transition-state theory on optB88-vdW//r2SCAN+rVV10 run on amorphous HfO2 with 6.7 OH per nm², (cyclopentadienyl)tris(dimethylamido)hafnium adsorbed on a full inhibitor layer of methanesulfonic acid (bound by MeSO3H + OH* → CH3SO3* + H2O; 4.2 per nm²), 1.19 nm² cell (remark: not checked against measurements; one patch of a glass that a learned potential made; with estimated vibrations) finished: Arrhenius Ea for molecular desorption at 250 °C = 0.88 eV, 150 °C rate constant for desorption as the intact molecule, as log10(k/s⁻¹) = 8.6, 250 °C rate constant for desorption as the intact molecule, as log10(k/s⁻¹) = 10.6, 350 °C rate constant for desorption as the intact molecule, as log10(k/s⁻¹) = 12.0
ωB97X-D3(BJ) run on the gas-phase ligand exchange In(CH3)3 + AlH(CH3)2 → InH(CH3)2 + Al(CH3)3 finished: reacting In-C bond length in reactant 1 = 2.15 Å, MBO(In–C) for the reacting bond in the first reactant = 1.03, Hirshfeld charge q_In in reactant 1 = 0.60 e, second reactant's reacting Al–H bond length = 1.59 Å, Mayer's bond order for the reacting aluminum-hydrogen bond in the second-listed reactant = 0.94, charge on the aluminum centre in the second reactant by Hirshfeld partitioning = 0.55 e
B2GP-PLYP-D3(BJ)//ωB97X-D3(BJ) run on the gas-phase dissociation NiF(dmap) → NiF + dmap, dmap: 1-dimethylamino-2-propoxo (remark: not checked against measurements) finished: energy required to break the bond at T = 0 K = 4.39 eV
HSE06 ΔSCF on r2SCAN+rVV10 geometries run on α-cristobalite SiO2(101) slab with single (Q3) silanols at a coverage of 4.9 nm⁻², surface O atom (bonded to Si, and to Hf of the adsorbate; 0.4 Å below the adsorbate-free surface's top heavy atom) beside the adsorbed product of the step O-HfCl3* + MeNH2 → O-HfCl2(NHMe)* + HCl (earlier: HfCl4 binds at O-H and loses Cl as HCl), θ = 0.61 nm⁻² (remark: its lab check passed, but had no case like this; the product may have lower forms) finished: O 1s binding energy (referenced to the vacuum level of the adsorbate-free surface, calibrated to one measured line) = 537.08 eV, EB(O 1s) − EB(substrate O 1s) = -0.87 eV
transition-state theory on optB88-vdW//r2SCAN+rVV10 run on clean Ru(0001), reaction Ru(EtCp)(dmpd) → C14H19Ru* + H* (by C-H scission; Ru(EtCp)(dmpd) = (2,4-dimethylpentadienyl)(ethylcyclopentadienyl)ruthenium) at a full inhibitor layer of aniline (bound by aniline → C6H6N* + ½ H2; 1.9 per nm²), less one molecule per cell,, lateral cell area 1.57 nm², under 10 Pa of gas (remark: not checked against measurements; with estimated vibrations) finished: Arrhenius activation energy referenced to the adsorbed state at 250 °C = 0.19 eV, log10 of the rate constant from the adsorbed state in s⁻¹ at 250 °C = 11.3, log10 of the reverse rate constant in s⁻¹ at 250 °C = 5.6, log10 of the reaction probability at 250 °C = 0.0
scalar-relativistic r2SCAN run on Zn–Ag pair (neutral atoms, isolated), minimum-energy electronic state among those found finished: HOMO energy at 0.3 Å = -2.07 eV, HOMO energy at 0.35 Å = -6.11 eV, HOMO energy at 0.4 Å = -5.85 eV, HOMO energy at 0.45 Å = -5.36 eV, HOMO energy at 0.5 Å = -5.01 eV, HOMO energy at 0.6 Å = -3.82 eV
DFT-LDA run on rutile cell of 16 TiO2 formula units with 2 Ti replaced with Al and 1 O atom removed, lowest-energy ordering sampled, (101) thin film, biaxial misfit strain of +1%, P1 structure, undistorted rutile axes, clamped single domain at 0 K (remark: the same calculation in r2SCAN+rVV10 missed its lab check; the rutile cell can't hold a distortion that may lower it; for one orientation of the dopants; the cell is polar, so this may be a frozen ferroelectric's response; r2SCAN+rVV10 missed a lab check of how strain shifts anatase's soft mode; undoped rutile TiO2 comes out much too soft) finished: induced polarization along the film normal at E = 1 MV/cm (softer bias polarity) = 18.86 μC cm⁻², volumetric energy storage density (ESD) at 1 MV/cm across the film thickness in the softer bias polarity = 5.54 J/cm³
rev-vdW-DF2 run on SiH2Cl adsorbed on the Si-terminated CoSi2(111) surface finished: net adsorbate charge (Bader partitioning of the electron density) = -0.05 e, adsorption-induced work function change at a coverage of one adsorbate per 1.12 nm² = 0.32 eV, highest harmonic wavenumber of the adsorbate = 2093 1/cm